Relaxed structures from a DFT study of SiH2CH3 adsorbed on Si-terminated CoSi2(111) precovered with 6.3 CH2CHCH2 per nm²

They can include metastable forms and reference structures, such as a clean host or a free molecule. Learned potentials proposed many of the starting structures, and made any amorphous part.

A slab (C22Co36H40Si73), relaxed in rev-vdW-DF2 with the first 54 atoms held:
171
Lattice="11.3475 0 0 -5.6737 9.8272 0 0 0 30" pbc="T T F"
Si 0 2.184 6
Si 3.783 2.184 6
Si 7.565 2.184 6
Si -1.891 5.46 6
Si 1.891 5.46 6
Si 5.674 5.46 6
Si -3.782 8.735 6
Si 0 8.735 6
Si 3.783 8.735 6
Co 1.891 1.092 6.772
Co 5.674 1.092 6.772
Co 9.456 1.092 6.772
Co 0 4.368 6.772
Co 3.783 4.368 6.772
Co 7.565 4.368 6.772
Co -1.891 7.643 6.772
Co 1.891 7.643 6.772
Co 5.674 7.643 6.772
Si 0 0 7.544
Si 3.783 0 7.544
Si 7.565 0 7.544
Si -1.891 3.276 7.544
Si 1.891 3.276 7.544
Si 5.674 3.276 7.544
Si -3.783 6.552 7.544
Si 0 6.552 7.544
Si 3.783 6.552 7.544
Si 1.891 1.092 9.088
Si 5.674 1.092 9.088
Si 9.456 1.092 9.088
Si 0 4.368 9.088
Si 3.783 4.368 9.088
Si 7.565 4.368 9.088
Si -1.891 7.643 9.088
Si 1.891 7.643 9.088
Si 5.674 7.643 9.088
Co 0 0 9.861
Co 3.783 0 9.861
Co 7.565 0 9.861
Co -1.891 3.276 9.861
Co 1.891 3.276 9.861
Co 5.674 3.276 9.861
Co -3.783 6.552 9.861
Co 0 6.552 9.861
Co 3.783 6.552 9.861
Si 0 2.184 10.633
Si 3.783 2.184 10.633
Si 7.565 2.184 10.633
Si -1.891 5.46 10.633
Si 1.891 5.46 10.633
Si 5.674 5.46 10.633
Si -3.782 8.735 10.633
Si 0 8.735 10.633
Si 3.783 8.735 10.633
Si 3.792 0.015 12.137
Si 7.583 0.011 12.129
Si -1.865 3.324 12.147
Si 5.693 3.309 12.14
Si 0.011 6.544 12.144
Si -5.658 9.808 12.125
Si 1.901 3.32 12.155
Si -3.738 6.545 12.16
Si 3.771 6.552 12.156
Co 0.014 2.202 12.889
Co 3.792 2.236 13
Co 7.588 2.238 12.989
Co 5.686 5.49 13.036
Co -3.767 8.759 13.01
Co 0.011 8.772 13.008
Co 3.794 8.761 13.025
Co 1.837 5.463 13.13
Co -1.81 5.454 13.155
Si 1.879 1.118 13.502
Si 5.691 1.122 13.504
Si 9.486 1.123 13.482
Si 1.899 7.668 13.548
Si 3.777 4.404 13.573
Si 7.589 4.397 13.583
Si -1.881 7.663 13.555
Si 5.686 7.661 13.552
Si 0.01 4.234 13.796
Si 3.825 1.394 15.209
Si 7.597 1.365 15.206
Si -0.014 1.699 15.184
Si 5.71 4.648 15.312
Si -3.785 8.009 15.308
Si 0.012 7.995 15.3
Si 3.823 7.976 15.319
Si 1.869 4.751 15.424
Si -1.839 4.723 15.457
Co 5.705 0.316 15.597
Co 9.561 0.333 15.568
Co 1.832 0.393 15.622
Co 5.704 6.825 15.633
Co 1.915 6.917 15.638
Co 7.623 3.54 15.651
Co 3.77 3.563 15.652
Co -1.881 6.915 15.657
Co 0.05 3.72 16.395
Si 1.973 2.472 16.477
Si 9.372 2.393 16.612
Si 5.717 2.461 16.579
Si 3.83 5.77 16.609
Si -1.933 9.132 16.602
Si 1.933 9.082 16.648
Si 7.562 5.775 16.662
Si 5.685 9.054 16.656
Si 0.008 5.993 16.795
H 0.235 3.925 17.979
C 5.578 2.85 18.441
H 5.468 3.949 18.366
H -4.555 7.921 18.43
H 8.065 0.729 18.465
Si -0.701 2.62 18.477
H -2.55 4.958 18.524
C -3.267 5.804 18.538
C 3.816 5.911 18.52
C -5.112 8.87 18.51
C -1.744 9.386 18.511
C 2.372 9.449 18.514
H -0.664 9.613 18.545
H 0.284 1.524 18.616
C 0.309 6.609 18.594
H -2.643 6.705 18.63
H 1.407 6.67 18.599
H -0.034 7.649 18.593
H 3.427 9.15 18.587
H -4.369 9.665 18.633
H 3.348 6.902 18.669
H 2.859 1.5 18.755
H 4.615 2.491 18.824
H 2.171 4.461 18.834
H 4.851 6.005 18.888
H 7.688 2.772 19.05
H -1.875 8.417 19.015
C 3.23 0.621 19.301
C 3.064 4.886 19.306
C 6.673 2.546 19.397
C 7.197 5.681 19.729
C 5.373 8.803 19.713
C 1.633 9.069 19.749
H 6.584 4.783 19.811
C -0.102 5.917 19.838
H 4.729 7.927 19.785
H 0.632 9.493 19.853
H 0.275 4.9 19.955
C -1.325 3.013 20.212
H -1.982 3.886 20.29
H 9.47 2.112 20.524
C 3.397 4.475 20.533
C 3.081 0.587 20.63
C 6.488 2.103 20.645
C 7.163 6.548 20.748
C 5.378 9.661 20.741
H 0.363 0.701 20.762
H -3.594 7.466 20.754
H -1.132 7.484 20.839
H 3.074 7.89 20.808
C 2.089 8.355 20.786
H -0.482 3.141 20.909
C -0.78 6.451 20.858
H 5.488 1.885 21.026
H 4.286 4.853 21.046
H 2.795 3.74 21.071
H 2.603 1.406 21.17
H -2.245 9.57 21.231
H 7.326 1.93 21.322
H 6.517 6.379 21.612
H 4.724 9.511 21.602
H 1.455 8.181 21.657
H -1 5.877 21.76

A slab (C22Co36H40Si73), relaxed in rev-vdW-DF2 with the first 54 atoms held:
171
Lattice="11.3475 0 0 -5.6737 9.8272 0 0 0 30" pbc="T T F"
Si 0 2.184 6
Si 3.783 2.184 6
Si 7.565 2.184 6
Si -1.891 5.46 6
Si 1.891 5.46 6
Si 5.674 5.46 6
Si -3.782 8.735 6
Si 0 8.735 6
Si 3.783 8.735 6
Co 1.891 1.092 6.772
Co 5.674 1.092 6.772
Co 9.456 1.092 6.772
Co 0 4.368 6.772
Co 3.783 4.368 6.772
Co 7.565 4.368 6.772
Co -1.891 7.643 6.772
Co 1.891 7.643 6.772
Co 5.674 7.643 6.772
Si 0 0 7.544
Si 3.783 0 7.544
Si 7.565 0 7.544
Si -1.891 3.276 7.544
Si 1.891 3.276 7.544
Si 5.674 3.276 7.544
Si -3.783 6.552 7.544
Si 0 6.552 7.544
Si 3.783 6.552 7.544
Si 1.891 1.092 9.088
Si 5.674 1.092 9.088
Si 9.456 1.092 9.088
Si 0 4.368 9.088
Si 3.783 4.368 9.088
Si 7.565 4.368 9.088
Si -1.891 7.643 9.088
Si 1.891 7.643 9.088
Si 5.674 7.643 9.088
Co 0 0 9.861
Co 3.783 0 9.861
Co 7.565 0 9.861
Co -1.891 3.276 9.861
Co 1.891 3.276 9.861
Co 5.674 3.276 9.861
Co -3.783 6.552 9.861
Co 0 6.552 9.861
Co 3.783 6.552 9.861
Si 0 2.184 10.633
Si 3.783 2.184 10.633
Si 7.565 2.184 10.633
Si -1.891 5.46 10.633
Si 1.891 5.46 10.633
Si 5.674 5.46 10.633
Si -3.782 8.735 10.633
Si 0 8.735 10.633
Si 3.783 8.735 10.633
Si 1.893 3.254 12.122
Si -0.026 6.527 12.133
Si -1.869 9.813 12.131
Si 9.408 3.224 12.156
Si 5.688 3.279 12.168
Si 7.523 6.521 12.163
Si 3.805 6.572 12.159
Si 1.951 9.803 12.179
Si 5.636 9.763 12.178
Co -0.035 2.142 12.877
Co -3.77 8.706 12.899
Co 3.752 2.157 13.004
Co -1.961 5.407 12.992
Co 1.847 5.426 12.974
Co -0.007 8.695 13.004
Co 7.558 2.133 13.09
Co 5.641 5.511 13.136
Co 3.837 8.701 13.227
Si 1.847 1.051 13.473
Si 5.645 1.061 13.528
Si -0.042 4.316 13.466
Si 3.758 4.346 13.511
Si -1.918 7.62 13.525
Si 1.886 7.615 13.531
Si 7.522 4.342 13.62
Si 9.523 1.11 13.757
Si 5.82 7.72 13.856
Si 0.438 2.432 15.188
Si 2.463 5.745 15.225
Si -1.265 5.805 15.227
Si 4.332 2.504 15.305
Si -3.3 8.963 15.251
Si 0.602 9.032 15.296
Si 8.142 2.497 15.424
Si 6.299 5.818 15.442
Si 4.408 9.071 15.537
Co 2.422 1.409 15.571
Co 6.232 1.407 15.633
Co 0.613 4.656 15.551
Co 4.402 4.705 15.599
Co 2.516 7.939 15.639
Co -1.286 7.981 15.638
Co 8.217 4.713 15.722
Co 9.99 1.427 16.122
Co 6.293 7.943 16.342
Si 4.308 0.313 16.588
Si 2.427 3.568 16.579
Si -1.223 3.723 16.629
Si 0.615 6.834 16.633
Si 4.208 6.775 16.636
Si 8.037 0.267 16.686
Si 0.708 0.419 16.709
Si 6.254 3.605 16.654
Si -3.02 6.852 16.772
H 6.49 8.077 17.931
C -0.984 1.775 18.17
H 1.714 5.634 18.332
H -2.767 9.393 18.306
C 3.705 0.321 18.434
H 3.808 2.987 18.36
C -0.776 3.259 18.409
C 2.984 3.707 18.448
H 0.996 9.142 18.378
C 7.455 0.082 18.504
C 0.158 0.829 18.484
H 3.472 4.697 18.482
C 1.149 6.562 18.509
Si 5.485 6.881 18.509
H 3.184 1.272 18.578
H 5.632 2.29 18.594
C 6.097 3.292 18.558
H 0.271 3.529 18.593
H 6.38 5.707 18.56
C -2.51 6.688 18.628
H -1.466 7.045 18.552
H 9.444 1.442 18.651
H 1.896 7.343 18.694
H 6.926 0.979 18.832
H -2.447 5.606 18.825
H 8.193 2.755 18.945
H 5.438 9.738 18.94
H 5.38 3.985 19.01
H 0.933 1.232 19.148
H -1.39 3.67 19.223
H 3.419 8.664 19.235
C 7.335 3.27 19.375
C 2.749 9.472 19.538
H -3.619 8.339 19.642
C -1.163 9.81 19.632
H -0.339 5.481 19.721
C 0.322 6.349 19.726
H -0.727 8.808 19.664
C 2.32 3.453 19.756
C -3.134 7.369 19.799
H 1.843 2.484 19.911
C 5.041 7.31 20.303
H 3.969 7.175 20.498
C 7.44 3.774 20.608
H 5.328 8.324 20.612
C 4.695 0.784 20.689
H 4.273 1.791 20.741
H 2.848 5.265 20.734
C 8.527 0.151 20.773
C 2.373 4.285 20.802
C 0.409 7.074 20.849
H 5.611 6.598 20.916
H 1.078 7.933 20.931
H 7.88 0.965 21.107
H 6.603 4.283 21.094
C -3.049 6.927 21.06
H 8.365 3.681 21.183
H -2.548 5.99 21.306
H 5.282 0.447 21.547
H 3.591 9.601 21.484
H -0.189 6.825 21.727
H 1.922 4.023 21.761
H -3.467 7.501 21.889

A slab (C22Co36H40Si73), relaxed in rev-vdW-DF2 with the first 54 atoms held:
171
Lattice="11.3475 0 0 -5.6737 9.8272 0 0 0 30" pbc="T T F"
Si 0 2.184 6
Si 3.783 2.184 6
Si 7.565 2.184 6
Si -1.891 5.46 6
Si 1.891 5.46 6
Si 5.674 5.46 6
Si -3.782 8.735 6
Si 0 8.735 6
Si 3.783 8.735 6
Co 1.891 1.092 6.772
Co 5.674 1.092 6.772
Co 9.456 1.092 6.772
Co 0 4.368 6.772
Co 3.783 4.368 6.772
Co 7.565 4.368 6.772
Co -1.891 7.643 6.772
Co 1.891 7.643 6.772
Co 5.674 7.643 6.772
Si 0 0 7.544
Si 3.783 0 7.544
Si 7.565 0 7.544
Si -1.891 3.276 7.544
Si 1.891 3.276 7.544
Si 5.674 3.276 7.544
Si -3.783 6.552 7.544
Si 0 6.552 7.544
Si 3.783 6.552 7.544
Si 1.891 1.092 9.088
Si 5.674 1.092 9.088
Si 9.456 1.092 9.088
Si 0 4.368 9.088
Si 3.783 4.368 9.088
Si 7.565 4.368 9.088
Si -1.891 7.643 9.088
Si 1.891 7.643 9.088
Si 5.674 7.643 9.088
Co 0 0 9.861
Co 3.783 0 9.861
Co 7.565 0 9.861
Co -1.891 3.276 9.861
Co 1.891 3.276 9.861
Co 5.674 3.276 9.861
Co -3.783 6.552 9.861
Co 0 6.552 9.861
Co 3.783 6.552 9.861
Si 0 2.184 10.633
Si 3.783 2.184 10.633
Si 7.565 2.184 10.633
Si -1.891 5.46 10.633
Si 1.891 5.46 10.633
Si 5.674 5.46 10.633
Si -3.782 8.735 10.633
Si 0 8.735 10.633
Si 3.783 8.735 10.633
Si 1.889 3.258 12.124
Si -0.027 6.52 12.134
Si -1.873 9.816 12.128
Si 9.412 3.224 12.156
Si 5.685 3.284 12.169
Si 7.522 6.517 12.164
Si 3.801 6.566 12.157
Si 1.946 9.801 12.175
Si 5.634 9.767 12.174
Co -0.036 2.145 12.89
Co -3.776 8.709 12.894
Co 3.755 2.163 13.003
Co -1.961 5.401 12.991
Co 1.843 5.426 12.978
Co -0.015 8.692 12.998
Co 7.557 2.133 13.084
Co 5.639 5.517 13.146
Co 3.831 8.692 13.209
Si 1.85 1.055 13.463
Si 5.645 1.057 13.518
Si -0.04 4.319 13.498
Si 3.755 4.351 13.521
Si -1.925 7.613 13.509
Si 1.878 7.615 13.528
Si 7.518 4.34 13.622
Si 9.514 1.098 13.731
Si 5.821 7.719 13.852
Si 0.477 2.451 15.207
Si 2.425 5.749 15.242
Si -1.305 5.79 15.237
Si -3.303 8.972 15.237
Si 4.363 2.524 15.298
Si 0.583 9.034 15.3
Si 8.169 2.472 15.414
Co 2.468 1.422 15.543
Si 6.277 5.821 15.468
Si 4.41 9.047 15.509
Co 6.24 1.409 15.616
Co 0.577 4.655 15.614
Co 4.372 4.725 15.615
Co -1.31 7.977 15.614
Co 2.499 7.96 15.636
Co 8.182 4.691 15.731
Co 10.035 1.377 16.077
Co 6.292 7.971 16.363
Si 4.315 0.306 16.579
Si 2.49 3.564 16.603
Si 0.58 6.839 16.602
Si 4.186 6.797 16.644
Si 8.044 0.276 16.697
Si 0.746 0.429 16.679
Si 6.249 3.576 16.653
Si -1.253 3.677 16.657
Si -3.043 6.842 16.754
H 6.54 8.182 17.915
C 10.395 1.558 18.138
H -2.854 9.641 18.337
C 3.773 0.373 18.442
C 0.467 1.106 18.417
H 6.453 0.194 18.516
C 7.522 0.469 18.538
C -1.293 3.001 18.454
C 5.838 3.384 18.529
C 2.318 4.037 18.5
H 1.228 4.199 18.507
H 2.768 5.043 18.472
H 2.061 6.824 18.454
C 0.97 7.006 18.482
H -1.455 7.122 18.462
Si 5.43 7.061 18.514
H 9.707 0.857 18.608
H 3.486 1.418 18.625
H 1.148 1.949 18.551
H 4.939 4.014 18.612
C -2.444 6.647 18.584
H 7.52 1.549 18.742
H 5.488 2.354 18.696
H -2.231 5.575 18.72
H 6.233 5.839 18.68
H 0.884 8.082 18.67
H 9.02 3.094 18.817
H -0.624 3.458 19.202
H 0.566 0.425 19.277
H 7.52 4.572 19.348
H -0.102 5.297 19.44
H 2.851 8.559 19.444
H -0.787 8.633 19.546
C 6.798 3.794 19.6
C 0.38 6.255 19.638
C -1.173 9.651 19.62
C 2.524 9.577 19.656
C 2.687 3.411 19.802
C -3.061 7.207 19.812
H -3.487 8.215 19.752
H 2.281 2.421 20.032
C 5.047 7.709 20.244
H 5.06 8.801 20.335
H 3.79 5.038 20.617
H 4.06 7.352 20.57
C 4.631 0.443 20.799
C 3.374 4.039 20.764
C 8.39 0.246 20.884
C 6.792 3.333 20.856
C 0.443 6.679 20.905
H 5.807 7.276 20.907
H 4.239 1.447 20.964
C -3.024 6.61 21.009
H 8.078 1.259 21.144
H -2.571 5.625 21.14
H 6.096 2.558 21.18
H 0.905 7.635 21.168
H 7.492 3.717 21.6
H -0.538 9.781 21.635
H 3.549 3.577 21.737
H 0.035 6.081 21.721
H 3.202 9.485 21.665
H -3.426 7.091 21.903

A slab (C21Co36H35Si72), relaxed in rev-vdW-DF2 with the first 54 atoms held:
164
Lattice="11.3475 0 0 -5.6737 9.8272 0 0 0 30" pbc="T T F"
Si 0 2.184 6
Si 3.783 2.184 6
Si 7.565 2.184 6
Si -1.891 5.46 6
Si 1.891 5.46 6
Si 5.674 5.46 6
Si -3.782 8.735 6
Si 0 8.735 6
Si 3.783 8.735 6
Co 1.891 1.092 6.772
Co 5.674 1.092 6.772
Co 9.456 1.092 6.772
Co 0 4.368 6.772
Co 3.783 4.368 6.772
Co 7.565 4.368 6.772
Co -1.891 7.643 6.772
Co 1.891 7.643 6.772
Co 5.674 7.643 6.772
Si 0 0 7.544
Si 3.783 0 7.544
Si 7.565 0 7.544
Si -1.891 3.276 7.544
Si 1.891 3.276 7.544
Si 5.674 3.276 7.544
Si -3.783 6.552 7.544
Si 0 6.552 7.544
Si 3.783 6.552 7.544
Si 1.891 1.092 9.088
Si 5.674 1.092 9.088
Si 9.456 1.092 9.088
Si 0 4.368 9.088
Si 3.783 4.368 9.088
Si 7.565 4.368 9.088
Si -1.891 7.643 9.088
Si 1.891 7.643 9.088
Si 5.674 7.643 9.088
Co 0 0 9.861
Co 3.783 0 9.861
Co 7.565 0 9.861
Co -1.891 3.276 9.861
Co 1.891 3.276 9.861
Co 5.674 3.276 9.861
Co -3.783 6.552 9.861
Co 0 6.552 9.861
Co 3.783 6.552 9.861
Si 0 2.184 10.633
Si 3.783 2.184 10.633
Si 7.565 2.184 10.633
Si -1.891 5.46 10.633
Si 1.891 5.46 10.633
Si 5.674 5.46 10.633
Si -3.782 8.735 10.633
Si 0 8.735 10.633
Si 3.783 8.735 10.633
Si 3.797 0.004 12.132
Si 7.582 0.004 12.133
Si -1.873 3.305 12.146
Si 1.908 3.303 12.146
Si 5.695 3.305 12.137
Si -3.767 6.563 12.143
Si 0.014 6.568 12.139
Si 3.795 6.562 12.143
Si -5.662 9.824 12.134
Co 0.013 2.208 12.989
Co 3.803 2.219 12.996
Co 7.586 2.221 12.997
Co -1.871 5.492 13.035
Co 1.895 5.487 13.033
Co 5.689 5.485 13.043
Co -3.773 8.756 13.016
Co 0.012 8.766 13.02
Co 3.791 8.753 13.018
Si 1.913 1.101 13.503
Si 5.694 1.109 13.505
Si 9.465 1.094 13.517
Si 0.007 4.373 13.576
Si 3.793 4.386 13.555
Si 7.58 4.386 13.568
Si -1.883 7.661 13.554
Si 1.896 7.658 13.553
Si 5.679 7.654 13.565
Si 0.025 1.337 15.2
Si 3.851 1.349 15.232
Si 7.58 1.362 15.239
Si 5.692 4.644 15.323
Si -1.876 4.683 15.302
Si 1.901 4.663 15.284
Si -3.782 7.921 15.313
Si 0.005 7.916 15.329
Si 3.774 7.914 15.324
Co 1.931 0.276 15.586
Co 5.723 0.252 15.575
Co 9.48 0.269 15.618
Co 3.791 3.514 15.636
Co -1.879 6.837 15.636
Co 1.883 6.81 15.625
Co 0.013 3.507 15.701
Co 7.6 3.532 15.662
Co 5.675 6.818 15.654
Si 1.926 2.442 16.412
Si 9.472 2.441 16.454
Si 5.718 2.422 16.597
Si 3.794 5.695 16.631
Si -1.897 9.026 16.619
Si 5.673 9.001 16.632
Si -0.001 5.702 16.681
Si 7.553 5.742 16.674
Si 1.883 8.977 16.66
H 0.84 0.538 18.425
H -0.56 9.754 18.393
C 5.674 2.725 18.479
H 5.453 3.81 18.465
C 3.727 5.832 18.539
C 2.302 9.179 18.531
C -5.217 9.333 18.475
C -1.557 9.292 18.502
H 8.118 0.447 18.597
H -2.639 5.054 18.642
C 0.065 5.677 18.611
C -3.38 5.869 18.556
H -2.812 6.81 18.634
H -4.334 8.678 18.593
H 3.316 8.761 18.577
H 3.063 6.705 18.666
H 2.447 4.045 18.84
H 1.098 5.977 18.841
H 2.876 1.248 18.915
H 4.78 2.261 18.917
H 7.84 2.796 18.934
H 0.246 3.496 18.93
H 4.716 6.143 18.913
H -0.568 6.49 18.998
H -1.386 8.318 18.988
C 6.867 2.48 19.336
C -0.245 4.398 19.317
C 3.183 4.689 19.337
C 3.302 0.351 19.382
C 7.022 5.766 19.699
C 1.511 8.739 19.713
C 5.257 9.202 19.664
H 6.437 4.848 19.788
H 0.535 9.206 19.845
H 4.889 8.201 19.904
H -0.325 1.394 20.294
C -1.05 4.287 20.381
C 10.639 0.389 20.486
C 6.81 1.968 20.57
C 3.516 4.41 20.601
C 3.118 0.161 20.693
C 6.923 6.669 20.682
H 2.891 7.414 20.673
H -3.85 7.598 20.678
C 1.919 7.91 20.682
H -1.573 5.15 20.802
H -1.22 3.328 20.872
H 5.861 1.659 21.016
H 3.067 3.569 21.133
H 4.252 5.005 21.148
H 7.712 1.829 21.169
H -2.139 9.119 21.209
H 2.538 0.862 21.296
H 10.005 0.25 21.364
H 6.254 6.512 21.531
H 1.274 7.691 21.535
